Calculated properties

compound & system & method & remark & result \\
\hline
added La atom in a-Hf$_{41}$Si$_{11}$N$_{48}$ & relaxed from the largest voids, site-averaged & PBEsol on r²SCAN geometries & the same calculation in r2SCAN missed its lab check; a learned potential made the glass; single hops understate the barrier to diffusion & barrier of the easiest single hop 1.85 eV; solution energy at the easiest hop's saddle (against bulk La) 1.10 eV \\
added Sn atom in a-Ti$_{38}$B$_{25}$N$_{37}$ & relaxed from the largest voids, site-averaged & r²SCAN & this method missed its lab check; a learned potential made the glass; other atoms move most in some hops; a lower path may be missing; single hops understate the barrier to diffusion & barrier of the easiest single hop 2.22 eV; solution energy at the easiest hop's saddle (against bulk Sn) 4.16 eV \\
added Zr atom in a-Ti$_{47}$N$_{33}$O$_{20}$ & relaxed from the largest voids, site-averaged & r²SCAN & this method missed its lab check; a learned potential made the glass; single hops understate the barrier to diffusion & barrier of the easiest single hop 1.83 eV; solution energy at the easiest hop's saddle (against bulk Zr) 0.79 eV \\
added Bi atom in a-Ni$_{50}$Zr$_{50}$ & relaxed from the largest voids, site-averaged & PBEsol on r²SCAN geometries & the same calculation in r2SCAN missed its lab check; a learned potential made the glass; single hops understate the barrier to diffusion & barrier of the easiest single hop 1.28 eV \\
an extra Bi atom in amorphous WSi2 & relaxed from the largest voids, mean over sites & RPBE on r²SCAN geometries & the same calculation in r2SCAN missed its lab check; a learned potential made the glass; other atoms move most in some hops; a lower path may be missing; single hops understate the barrier to diffusion & barrier of the easiest single hop 1.17 eV; solution energy at the easiest hop's saddle (against bulk Bi) 3.67 eV \\
added B atom in a-Ru$_{37}$Ta$_{37}$N$_{26}$ & relaxed from the largest voids, site-averaged & r²SCAN & this method missed its lab check; a learned potential made the glass; some hops end in hardly any well; single hops understate the barrier to diffusion & barrier of the easiest single hop 1.22 eV; solution energy at the easiest hop's saddle (against bulk B) 1.42 eV \\
an extra Sb atom in amorphous NbN & relaxed from the largest voids, mean over sites & PBEsol on r²SCAN geometries & the same calculation in r2SCAN missed its lab check; a learned potential made the glass; other atoms move most in some hops; the glass settled further at some sites; single hops understate the barrier to diffusion & barrier of the easiest single hop 2.33 eV \\
an extra K atom in amorphous Zr41Si11N48 & relaxed from the largest voids, mean over sites & r²SCAN & this method missed its lab check; a learned potential made the glass; some hops end in hardly any well; other atoms move most in some hops; single hops understate the barrier to diffusion & barrier of the easiest single hop 2.54 eV; solution energy at the easiest hop's saddle (against bulk K) 3.35 eV \\
added Sb atom in a-Ta$_4$N$_5$ & relaxed from the largest voids, site-averaged & r²SCAN & this method missed its lab check; a learned potential made the glass; single hops understate the barrier to diffusion & barrier of the easiest single hop 2.81 eV \\
added P atom in a-Hf$_{41}$Si$_{11}$N$_{48}$ & relaxed from the largest voids, site-averaged & PBEsol on r²SCAN geometries & the same calculation in r2SCAN missed its lab check; a learned potential made the glass; the electronic state varies in some hops; single hops understate the barrier to diffusion & barrier of the easiest single hop 1.60 eV; solution energy at the easiest hop's saddle (against bulk P) 0.82 eV \\